In-Zn-O in the amorphous phase (In:Zn at. ratio 1:5), O atom (bonded to 4 Zn; to 1 In and 4 Zn without the defect; 2.95 Å from the defect) at interstitial H (charge -1; as a hydroxyl; nearest metals Zn at 2.3 Å, Zn at 2.4 Å, Zn at 2.4 Å, Zn at 2.5 Å and In at 2.8 Å) / r2SCAN meta-GGA (remark: such values missed their lab check; a learned potential made the glass; it may ionize in a larger cell; metals trap two of the electrons, and in HSE06 such forms are almost never as stable as charge +1) / ¹⁷O quadrupolar coupling constant C_Q -1.19 MHz / η$_Q$ 0.89
TiN(100) (clean surface), TiCl4 adsorbed on a full inhibitor layer of acetic acid (bound by AcOH → C2H3O2* + ½ H2; 5.6 per nm²), less one molecule per cell,, 1.78 nm² supercell / transition-state theory on optB88-vdW//r2SCAN+rVV10 (remark: not checked against measurements; with estimated vibrations) / Arrhenius E$_a$ for molecular desorption at 250 °C 1.64 eV / base-10 logarithm of the rate constant for desorption of the intact molecule in s⁻¹ at 150 °C -1.4 / base-10 logarithm of the rate constant for desorption of the intact molecule in s⁻¹ at 250 °C 2.4 / base-10 logarithm of the rate constant for desorption of the intact molecule in s⁻¹ at 350 °C 4.9
amorphous InGaZnO4, O atom (neighbours Ga at 1.80 Å (which has 4 O), Ga at 1.90 Å (5 O), Zn at 1.93 Å (4 O); 3.62 Å from the defect) at an O vacancy holding one H (charge -1; as H on metal; the missing O was bonded to 2 In, 1 Ga and 1 Zn; nearest metals In at 2.1 Å, Ga at 2.1 Å, Zn at 2.2 Å, In at 2.3 Å and Zn at 3.3 Å) / HSE06 on r2SCAN geometries (remark: such values missed their lab check; a learned potential made the glass; it may ionize in a larger cell; metals trap two of the electrons, and in HSE06 such forms are almost never as stable as charge +1) / ¹⁷O quadrupolar coupling constant C_Q 5.41 MHz / η$_Q$ 0.36
aqueous deprotonation step [CrCl$_4$(H$_2$O)$_2$]⁻ → [CrCl$_4$(OH)(H$_2$O)]²⁻ + H⁺ / ωB97M-V/SMD//B3LYP-D4 with no outer waters and a literature proton hydration energy (remark: this method missed its lab check; the method's mean absolute error on like measurements is 4.1 log units) / ionisation constant pKa at 25 °C 8.3 / standard free energy of reaction (ΔG°_r, 25 °C) 47.2 kJ/mol
thermal atomic layer deposition of CoSi$_2$ from Co(CO)$_3$(NO), followed by SiHCl$_3$ and then H$_2$, on the Si-terminated CoSi$_2$(111) surface, doses: 10 Pa for 2 s then 100 Pa for 10 s then 100 Pa for 10 s, with 5 s purges / a mean-field microkinetic model on r2SCAN+rVV10//rev-vdW-DF2 (worse than guessing on published processes) (remark: this model missed its lab check; the model has no sink for the precursor's carbon, so any that stays limits growth; some by-products' volatility is assumed; no growth of CoSi2, with solid Si3N4 favoured; that may be false, as this functional puts deposition too far uphill; not yet steady) / net growth per cycle (GPC) of Co at 300 °C 0.061 atoms/nm² / net growth per cycle (GPC) of Si at 300 °C 0.076 atoms/nm²
amorphous Ga-Zn oxide (Ga:Zn = 5:1), Ga atom (neighbours O at 1.81, 1.82 and 1.84 Å; H at 1.56 Å; nearest metal Ga at 2.81 Å; 1.56 Å from the defect) at an O vacancy holding two H (charge +2; as one H on metal and a hydroxyl; the missing O was bonded to 3 Ga; nearest metals Ga at 1.8 Å, Ga at 1.9 Å, Ga at 2.2 Å, Ga at 3.4 Å and Ga at 3.7 Å) / r2SCAN meta-GGA (remark: such values missed their lab check; a learned potential made the glass) / ⁷¹Ga C_Q -14.0 MHz / η$_Q$ 0.86
reaction 28 TiAl(s) + Al(C2H5)3(g) → 29/2 TiAl2(s) + 15/2 TiH2(s) + 6 TiC(s) / optB88-vdW//rev-vdW-DF2 (remark: this method missed its lab check, putting depositions too far uphill) / electronic energy of reaction -17.31 eV / Δ$_r$G at 200 °C, p$_i$ = 1 bar for every gas -15.91 eV / Δ$_r$G at 300 °C, p$_i$ = 1 bar for every gas -15.38 eV / Δ$_r$G at 400 °C, p$_i$ = 1 bar for every gas -14.88 eV
monoclinic HfO2 (P21/c), Ti on Hf's site next to interstitial O, charge +2, atom: Ti with 8 O at 1.92 to 2.24 Å, part of the defect / HSE06 ΔSCF on r2SCAN geometries (remark: such values missed their lab check, which had only other elements) / Ti 2p XPS chemical shift vs. Ti on the Hf site (q = 0) 0.71 eV
gas-phase dissociation ClO2F⁻ (much stretched) → ClOF⁻ + O / ωB97M-V//ωB97X-D3(BJ) (remark: not checked against measurements) / reaction energy for dissociation at 0 K 2.34 eV
sapphire (alumina), As-on-O substitution, q = 0, S = 1/2, approximately C2 symmetry / HSE06 hybrid DFT / total spin population on the Al atoms 0.12 electrons / total spin population on the As atoms 0.59 electrons / total spin population on the O atoms 0.29 electrons
WOCl* → WO* + Cl* on W(110) / RPBE//rev-vdW-DF2 / transition-state energy relative to the adsorbed reactant 0.80 eV
the gas-phase reaction RuI3 + NH3 → RuI2(NH2) + HI / CCSD(T)//PBE0-D3(BJ) (remark: not checked against measurements; the program warned about an electronic state) / reaction enthalpy at 298 K 65.4 kJ/mol
the reaction MoO2(acac)2* → MoO2(acac)* + acac* on Mo(321), acac: acetylacetonate / optB88-vdW//rev-vdW-DF2 (remark: this method puts whole depositions too far uphill) / reaction energy at infinite separation of the adsorbed species -2.14 eV
wurtzite GaN with 12.5% Sr and 12.5% Ti on the cation sublattice, fully relaxed, single Ga$_{36}$Sr$_6$Ti$_6$N$_{48}$ SQS / HSE06 on r2SCAN+rVV10 geometries (remark: this method missed its lab check) / calculated bandgap energy (counting any defect levels) 2.27 eV
Se–Pt pair (neutral atoms, isolated), different orbitals for different spins, lowest state found / scalar-relativistic r2SCAN / ⟨S^2⟩ at 0.8 Å separation 0.00 / ⟨S^2⟩ at 0.9 Å separation 0.00 / ⟨S^2⟩ at 1 Å separation 2.01 / ⟨S^2⟩ at 1.1 Å separation 2.01 / ⟨S^2⟩ at 1.2 Å separation 2.01 / ⟨S^2⟩ at 1.3 Å separation 2.01
Ruddlesden-Popper Sr3Ti2O7 with 1 Al for Ti and 1 Nb for Ti in 2 formula units, lowest arrangement found, stress-free, space group Amm2, the ideal Ruddlesden-Popper cell's axes a ≤ b / PBEsol on r2SCAN+rVV10 geometries (remark: this method missed its lab check) / ε$_∞$ along a 5.01 / ion-clamped dielectric constant along b 5.01 / clamped-ion dielectric constant in the c direction 4.77
one Kr atom on unsupported pristine single-layer graphene, physically adsorbed / r2SCAN+rVV10 / distance from the centre plane of the sheet 3.47 Å / Bader effective charge of Kr 0.00 e / distance from the guest Kr to the nearest C atom in the sheet 3.63 Å / largest sheet-atom displacement 0.03 Å / total magnetization 0.00 Bohr magnetons
hexagonal lanthanum oxide, Sn-on-La substitution / G0W0@r2SCAN + r2SCAN relaxation energies (remark: r2SCAN misplaces the host's 4f levels; the host's gap may be too narrow; not converged with the cell's size; not checked against measurements) / (+1/-1) charge transition level above the VBM 2.97 eV
2H-tungsten diselenide, Bi-on-W substitution / DD-RSH-CAM (remark: spin-orbit coupling matters here, and is left out; a charge may not be stable; a lower state may be missing; this method missed its lab check) / (-1/-2) charge transition level above the VBM 1.24 eV / (-1/-2) charge transition level below the CBM 0.27 eV
amorphous In-Ga-Zn oxide (In:Ga:Zn = 2:1:2), O atom (bonded to 2 In and 2 Zn; 3.69 Å from the defect) at an O vacancy (charge +2; the missing O was bonded to 1 In and 2 Ga; nearest metals Ga at 2.6 Å, In at 2.7 Å, Ga at 2.8 Å, Zn at 3.3 Å and Ga at 3.3 Å) / r2SCAN meta-GGA (remark: not checked against measurements; a learned potential made the glass; without the cell's charged background, about 0.2 eV higher per unit of positive charge; with the core hole its sign may differ) / O 1s BE shift (initial state only) vs. mean O BE of the defect-free film 0.35 eV / O 1s binding energy shift without final-state effects, relative to the same atom in the absence of the defect 0.09 eV
gas-phase reaction ReO3Br → ReO3 + Br / PBE0-D3(BJ) / Re-L bond length in the reactant (L = leaving ligand, bound through Br) 2.369 Å / total Wiberg-Mayer bond order to the leaving ligand 0.85 / relaxed force constant of the breaking bond 273 N/m / net charge on the dissociating ligand in the undissociated reactant from Bader analysis -0.35 e / electronic dissociation energy to unrelaxed fragments 379 kJ/mol
the first transition state in the aqueous cleavage of the Si-C bond of SiF3-CH3 (a cluster model of a low-k organosilicate) by NH2O⁻, 3 further explicit waters, etchant at 1 mol/L, associative path; at this point: Si-O forms and H transfer / ωB97M-V/SMD//B3LYP-D4 / Wiberg bond index of the Si–C bond to the leaving group 0.85 / intrinsic atomic orbital (IAO) charge on the Si center 2.01 e / leaving C atom charge (IAO) -0.96 e / Wiberg bond index of the forming Si–O bond 0.06
Y–Re pair (neutral atoms, isolated), most stable electronic state found, E = 0 for the dissociated atoms / scalar-relativistic CCSD(T) (remark: not checked against measurements; lacks spin-orbit coupling, which matters here) / potential energy of interaction with the atoms 1.1 Å apart 138.2 eV / potential energy of interaction with the atoms 1.2 Å apart 85.26 eV / potential energy of interaction with the atoms 1.3 Å apart 52.22 eV / potential energy of interaction with the atoms 1.4 Å apart 31.36 eV / potential energy of interaction with the atoms 1.5 Å apart 18.24 eV / potential energy of interaction with the atoms 1.6 Å apart 10.16 eV
clean Ru(0001), ordered monolayer of the thiol C12H23F3S (R-SH → RS* + ½ H2, R = 12,12,12-trifluorododecyl), Γ = 3.17 molecules nm⁻², 1/cell / r2SCAN+rVV10 on rev-vdW-DF2 geometries (remark: this kind of calculation missed its lab check; such changes were mostly too negative) / ΔWF upon coating -0.27 eV